Calculated properties

Within DFT (PBEsol), neutral antisite La on the Au sublattice in Cu₄Au₂La₃ [C2/m, no. 12] (27-site supercell) is found to have a DOS within ~0.4 eV of EF of 0.744 states/eV per atom.
Ir₂Ta₂SrBa [P4mm, no. 99] was studied in DFT (r2SCAN), where its DOS within ~0.4 eV of EF equals 0.798 states/eV per atom and its ΔH_mix relative to SrTaIr (P4/nmm) and BaTaIr (P4/nmm) equals 8.631 meV per atom.
Within DFT (PBEsol), Pd₆Mg₂B [Fm3̄m, no. 225] is found to have a DOS within ~0.4 eV of EF of 0.488 states/eV per atom.
A Bi-on-Zr substitution in TiZrTe₄ [P2/m, no. 10] (1 of 4 replaced) was studied in DFT (LDA), where its DOS within ~0.4 eV of EF equals 0.385 states/eV per atom.
Within DFT (PBEsol), a N-on-C substitution (site 1 of 3) in Zr₆C₅ [C2/m, no. 12] (1 of 15 replaced) is found to have a DOS within ~0.4 eV of EF of 0.291 states/eV per atom.
A Pt-on-Pd substitution (11-fold site) in AuPd₅As [P4/mmm, no. 123] (1 of 20 replaced) was studied in BEEF-vdW, where its DOS within ~0.4 eV of EF equals 0.530 states/eV per atom.
CoRhPtAl4 [C2/m] was studied in DFT (LDA), where its DOS within ~0.4 eV of EF equals 0.347 states/eV per atom.
Within DFT (PBEsol), a Mg-on-Al substitution in manganese aluminum boride MAB phase (1 of 5 replaced) is found to have a DOS within ~0.4 eV of EF of 0.584 states/eV per atom, a spin polarization near the Fermi level of 19.16 %, a total spin magnetic moment of the cell of 3.631 Bohr magnetons and a maximum atom-resolved spin moment of 0.386 Bohr magnetons.
Within DFT (PBEsol), Ga₉Fe₁₃ [C2/m, no. 12] is found to have a DOS within ~0.4 eV of EF of 0.800 states/eV per atom, a spin polarization near the Fermi level of -42.44 % and a maximum atom-resolved spin moment of 2.181 Bohr magnetons.
Cs substituting for Ba in Ba2P [Cmce] (1 in 16) was studied in DFT (PBEsol), where its DOS within ~0.4 eV of EF equals 0.634 states/eV per atom.
Within DFT (LDA), AlTl₈ [C2/m, no. 12] is found to have a DOS within ~0.4 eV of EF of 0.439 states/eV per atom.
RhBa₄As [P1̄, no. 2] was studied in DFT (r2SCAN), where its DOS within ~0.4 eV of EF equals 0.643 states/eV per atom.
A Re-on-Mo substitution (next to 8 W) in Mo₄W₃Ta [Pmmm, no. 47] (1 of 16 replaced) was studied in rev-vdW-DF2, where its DOS within ~0.4 eV of EF equals 0.485 states/eV per atom.
Within SCAN+rVV10, neutral interstitial N in Hf₂ScYP₄ [P2/m, no. 10] (32-site supercell) is found to have a DOS within ~0.4 eV of EF of 0.297 states/eV per atom.
Mn₂Ti₃ZrSc₂P₄ [Cm, no. 8] was studied in DFT (r2SCAN) (remark: doubtful), where its DOS within ~0.4 eV of EF equals 0.588 states/eV per atom, its spin polarization near the Fermi level equals 9.17 %, its maximum atom-resolved spin moment equals 3.918 Bohr magnetons and its ΔH_mix relative to Sc₂Zr₃Ti₃P₄ (Pmm2) and Sc₂Ti₃Mn₃P₄ (Pmm2) equals 11.68 meV per atom.
Within r2SCAN+rVV10, CuAgCo₂ [Cm, no. 8] is found to have a DOS within ~0.4 eV of EF of 0.588 states/eV per atom, a spin polarization near the Fermi level of -56.40 % and a maximum atom-resolved spin moment of 1.970 Bohr magnetons.
Within r2SCAN-L, neutral antisite Sc on the Al sublattice in Al₂HfSc₉ [P4/mmm, no. 123] (24-site supercell) is found to have a DOS within ~0.4 eV of EF of 1.383 states/eV per atom.
Within r2SCAN-L, Cd substituting for Al (4-fold site) in LaAl [Cmcm] (25% Cd) is found to have a DOS within ~0.4 eV of EF of 0.726 states/eV per atom.
Within r2SCAN-L, a Pt-on-Pd substitution in InPd [Pm3̄m, no. 221] (1 of 16 replaced) is found to have a DOS within ~0.4 eV of EF of 0.341 states/eV per atom.
Within hybrid DFT (HSE06), a neutral Pt vacancy defect (site 5 of 5) in Pt₈La₂P [Cm, no. 8] (33-site supercell) is found to have a DOS within ~0.4 eV of EF of 0.364 states/eV per atom.
NbCoGe [Pnma] was studied in HSE03, where its DOS within ~0.4 eV of EF equals 0.338 states/eV per atom.
Within r2SCAN+rVV10, neutral antisite Ir on the Ni sublattice (next to 8 Al) in Al₆Ni₃Pt₂Ir [P4mm, no. 99] (48-site supercell) is found to have a DOS within ~0.4 eV of EF of 0.362 states/eV per atom.
Within AM05, a neutral Ni vacancy defect in Zn₂CuNiPt₂Ti₂ [P4̄m2, no. 115] (32-site supercell) is found to have a DOS within ~0.4 eV of EF of 0.721 states/eV per atom.
Neutral antisite Ti on the Mg sublattice in Fe₄TiMg [F4̄3m, no. 216] (24-site supercell) was studied in DFT (PBEsol) (remark: doubtful), where its DOS within ~0.4 eV of EF equals 0.868 states/eV per atom, its spin polarization near the Fermi level equals 2.34 %, its total spin magnetic moment of the cell equals 20.81 Bohr magnetons and its maximum atom-resolved spin moment equals 1.595 Bohr magnetons.